First-principles data

r2SCAN-D4//ωB97X-D3(BJ) predicts that the gas-phase dissociative ionization e⁻ + SiH2(iBu) → SiH2 + iBu⁺ (rearranged) + 2 e⁻ (remark: not checked against measurements) has a minimum energy thermochemically required for the reaction at 0 K of 9.25 eV.
rev-vdW-DF2//r2SCAN+rVV10 predicts that the etch step (*Si)GeHCl2 → *SiCl + GeHCl(g) (GeHCl leaving) on Si(111) with a full layer of H, one on each top Si atom (1.15 nm² cell) (remark: r2SCAN+rVV10 missed its lab check on barriers) has a kinetic barrier of 1.13 eV, an energy barrier of the back reaction from an intermediate of 0.55 eV and an Ea,overall (largest rise from any state to a later one, incl. desorption) of 1.17 eV.
ωB97M-V/SMD//B3LYP-D4 with 12 explicit outer waters gives aqueous [InCl3(H2O)3] (octahedral, singlet) a sum of IAO charges on the outer-shell water molecules of 0.24 e.
r2SCAN+rVV10 gives the reaction RuCp2 → C10H9Ru* + H* (by C-H scission, with the H going to the surface's N; RuCp2 = bis(cyclopentadienyl)ruthenium) at a full inhibitor layer of butanal (bound by butanal → C4H7O* + ½ H2; 5.6 per nm²) on clean TiN(100) surface (1.78 nm² cell) (remark: not checked against measurements; a spectator ligand has slipped on or left its metal; an unconfirmed saddle; the inhibitors move aside, over an unknown barrier) an ETS relative to the separated reactants of 3.09 eV, a reaction barrier from the adsorbed state of 3.72 eV and a ΔE‡ shift of the TS level by the inhibitor (inhibited − uninhibited, best site on each) of 2.86 eV.
ωB97X-D3(BJ) predicts that gaseous Fe(CO)2⁻ (doublet, anion of: dicarbonyliron) (remark: a ground state's spin is unsure) has a q_Hirshfeld(Fe) of -0.20 e, a Hirshfeld charge on each CO ligand of -0.40 e, a Hirshfeld Nα − Nβ for the Fe atom of 2.14 and a ρ_spin per CO ligand (Hirshfeld) of -0.57.
HSE06 gives a Si dangling bond (backed by three N) near the interface of SiO2 on Si3N4 (6.8 Å into the amorphous Si3N4 from interface 1) (remark: one site in one model; a nearby site is lower; a lower state of another sort isn't counted; this method missed its lab check) a U_eff = E(q+1) + E(q−1) − 2E(q) at q = 0 of -0.41 eV.
r²SCAN gives an O atom (neighbours Ga at 1.87 Å (which has 4 O), Zn at 1.97 Å (4 O), Zn at 2.04 Å (4 O), Zn at 2.16 Å (3 O); 2.62 Å from the defect) at an O vacancy holding two H (charge 0; as two H on metals; the missing O was bonded to 3 In and 1 Zn; nearest metals In at 1.8 Å, Zn at 2.0 Å, In at 2.2 Å, In at 2.6 Å and Ga at 3.5 Å) in amorphous InGaZnO4 (remark: not checked against measurements; a learned potential made the glass; includes a lasting rearrangement of the glass; with the core hole its sign may differ) a ΔEB(O 1s, initial state) with respect to the pristine-film O average of 0.63 eV and a ΔEB(O 1s, initial state) with respect to the same site in the defect-free cell of -0.37 eV.
scalar-relativistic r2SCAN gives the Zr + Re system (two neutral atoms in free space) (lowest electronic state found, relative to the separate atoms) (remark: not checked against measurements) an interaction energy at a separation of 0.35 Å of 10091.6 eV, an interaction energy at a separation of 0.4 Å of 6929.8 eV, an interaction energy at a separation of 0.45 Å of 4862.9 eV, an interaction energy at a separation of 0.5 Å of 3431.3 eV, an interaction energy at a separation of 0.6 Å of 1811.7 eV and an interaction energy at a separation of 0.7 Å of 1034.6 eV.
transition-state theory on HSE06-D3(BJ)//r2SCAN+rVV10 gives HfCl4 adsorbed on native copper oxide modeled as Cu₂O(100) with 5.6 bridging OH nm⁻² (1.43 nm² cell, gas at 10 Pa) (remark: not checked against measurements) a base-10 logarithm of the equilibrium fractional coverage of the intact adsorbate at 250 °C, without reactions of 0.0.
optB86b-vdW on r2SCAN geometries gives Ti diffusing by the vacancy mechanism in TaSi₂ (P6₂22, no. 180) (on Ta's site, paired with a vacancy of Ta) (remark: not checked against measurements) a binding energy of the solute–vacancy pair (positive values mean binding) of 0.01 eV.
r2SCAN with HSE06 band edges + a hydrogenic model with r2SCAN's band mass predicts that Ge substituting for Ga (Ge_Ga) in monoclinic Ga₂O₃ (on the 4i site with 4 O neighbours at a mean 1.85 Å, in the growth that favours it most, with chemical potentials relative to the elements of 0 eV for Ge and -1.13 eV for Ga) (remark: not checked against measurements) has a formation energy E_f of the defect with charge 0 for a Fermi level at the top of the valence band of 1.04 eV.
transition-state theory on PBEsol with r2SCAN+rVV10's prefactor predicts that a single Cu adatom on Pd-substituted W(110) (Pd in 1/4 of the top layer) (remark: not checked against measurements; the added element's arrangement is assumed) has a single-path hopping rate in the most favorable direction at 25 °C of 16000 s⁻¹, a single-path hopping rate in the most favorable direction at 100 °C of 660000 s⁻¹, a single-path hopping rate in the most favorable direction at 250 °C of 4.6e+07 s⁻¹ and a single-path hopping rate in the most favorable direction at 400 °C of 4.9e+08 s⁻¹.
r²SCAN gives N on O's site in amorphous In-Zn oxide (In:Zn = 1:1) (at an O site originally bonded to In at 2.10 Å, In at 2.14 Å, In at 2.17 Å, In at 2.18 Å) (remark: a learned potential made the glass; not checked against measurements, and a related check on crystals missed; a single hole may be bound too weakly; one site in one model) a transition level ε(0/+) measured down from the CBM of -0.09 eV, a transition level ε(-/0) measured down from the CBM of 0.61 eV, a transition level ε(0/+) measured from the VBM of 0.98 eV and a transition level ε(-/0) measured from the VBM of 0.28 eV.
r2SCAN-D4/SMD//B3LYP-D4 predicts that the aqueous cleavage of the Si-O bond of SiF2-O in the ring SiF2O(SiH2O)3 (a cluster model of SiO2) by OH⁻ (3 further explicit waters, etchant at 1 mol/L, associative path) (remark: this method missed its lab check; the change with temperature is unreliable) has a log10(k_Eyring/s⁻¹) per bond at 80 °C with 1 mol/L etchant of 4.6.
rev-vdW-DF2 predicts that the reaction Ru(Me-amd)2(CO)2* → Ru(CH3NC(CH3)NCH2)(Me-amd)(CO)2* + H* on Ru(0001) (Me-amd: N,N'-dimethylacetamidinate) has a C-H bond length in the transition state (breaking bond) of 1.51 Å, a magnitude of the imaginary frequency at the transition state in the rigid-slab approximation of 981 cm⁻¹, a transition-state net Bader charge of the adsorbate of -0.98 e and a ZPE correction to Ea,fwd of -0.17 eV.
PBEsol at r2SCAN's lattice gives P on Si's site in beta-Si3N4 (P63/m) (charge +1, Cs symmetry, atom: the defect's P, with 4 N as neighbours) a highest single-atom vibrational wavenumber with all other atoms frozen of 633 cm⁻¹.
rev-vdW-DF2//r2SCAN+rVV10 gives the reaction HCl(g) → HCl(surface, split or whole) on initially bare bixbyite Y₂O₃(111) surface at an adsorbed HCl coverage of 1.5 nm⁻² (1.94 nm² cell) (remark: not checked against measurements) a cumulative average reaction energy up to this coverage, starting from zero of -3.08 eV and a ΔEr averaged over the coverage interval starting at 0.5 nm⁻² and ending at this coverage of -3.02 eV.
ωB97X-D3(BJ) gives gaseous ZrCpF3⁻ (doublet, anion of: (cyclopentadienyl)trifluorozirconium) a minimum Zr–C distance between central atom and ligand of 2.476 Å, a max. central atom-ligand distance d(Zr-C) of 2.622 Å, a Zr–F distance (center to ligand) of 2.009 Å, a smallest Cp(centroid)–Zr–F angle of 104 degrees, a largest cyclopentadienyl–Zr–F angle of 147 degrees and a θ_min(F–Zr–F) of 89 degrees.
transition-state theory on HSE06-D3(BJ)//r2SCAN+rVV10 predicts that the reaction GeH4 → GeH3* + H* (opening one of the surface's Si-Ge bonds) on (2×1)-reconstructed Si₀.₅Ge₀.₅(100) with each dimer atom capped by one H (1.22 nm² cell, gas at 10 Pa) (remark: r2SCAN+rVV10 missed its lab check on sticking probabilities; one random arrangement of the alloy; with estimated vibrations) has a log10 of the rate constant from the adsorbed state in s⁻¹ at 250 °C of -7.8.
transition-state theory on r2SCAN+rVV10 gives the reaction [C5H4N]* + HfCl4 → Cl* + [C5H4N]HfCl3* at a full inhibitor layer of pyridine (bound by pyridine → C5H4N* + ½ H2; 4.6 per nm²) on bare Mo(110) (1.54 nm² cell, gas at 10 Pa) (remark: not checked against measurements; the product can fall back, so it assumes a further step that takes 1 s; with estimated vibrations) a base-10 logarithm of the per-site net rate in s⁻¹ at 150 °C, assuming no competing reactions of -5.6, a base-10 logarithm of the per-site net rate in s⁻¹ at 250 °C, assuming no competing reactions of -7.1 and a base-10 logarithm of the per-site net rate in s⁻¹ at 350 °C, assuming no competing reactions of -8.1.
PBEsol gives Zr substituting for Ta (Zr_Ta) in theta-TaN (remark: not checked against measurements) a P_min, lowest principal value of the elastic dipole tensor Pij (P > 0 for expansion) of 5.4 eV, an intermediate principal elastic dipole component (sign convention: positive = expansive) of 6.6 eV and a maximum eigenvalue of the elastic dipole tensor Pij (positive = expansive) of 6.6 eV.
r²SCAN gives WC (P6̄m2, no. 187) (WC-type structure, in shear on (0001) along [1-100], other stresses relaxed) a min. phonon freq. (14% shear strain, small-supercell q-points, excl. Γ acoustic modes, imaginary if < 0) of 3.93 THz.
r2SCAN on r2SCAN+rVV10 geometries predicts that a surface Hf atom (bonded to 6 O, and to Cl of the adsorbate; 1.2 Å below the adsorbate-free surface's top heavy atom; one of 2 alike) beside reacted BCl3 (split into BCl2 (on Hf and O) and Cl (on Hf)) on bare (001) surface of monoclinic HfO₂ (coverage 0.95 per nm²) (remark: the surface is metastable, as it has a lower form; other products may be lower) has a ground-state partial charge on Hf from Bader analysis of 2.63 e, a final-state partial charge on Hf from Bader analysis, including the charge of the core hole of 2.77 e and a range of initial-state Hf 4f7/2 core-level shifts among like atoms (max − min) of 0.13 eV.
LAK on r2SCAN geometries gives an In atom (with a share of the trapped electrons; neighbours O at 2.07, 2.18, 2.27 and 2.62 Å; nearest metal In at 2.78 Å; 2.53 Å from the defect) at interstitial H (charge -1; as a hydroxyl; nearest metals Ga at 2.4 Å, In at 2.5 Å, Ga at 2.6 Å, In at 2.6 Å and In at 2.7 Å) in amorphous indium gallium oxide with an atomic In:Ga ratio of 2:1 (remark: such values missed their lab check, which had only other elements; a learned potential made the glass; metals trap two of the electrons, and in HSE06 such forms are almost never as stable as charge +1) a C_Q (e²qQ/h) of ¹¹⁵In of -428 MHz and a quadrupolar asymmetry of 0.41.